Computed values

| Compound | Space group | System | Functional | Calculated band gap Eg [eV] |
|---|---|---|---|---|
| In2Al3N3P2 | R3m, no. 160 | in the Ga2Al3N3P2 lattice | SCAN | 0.00 |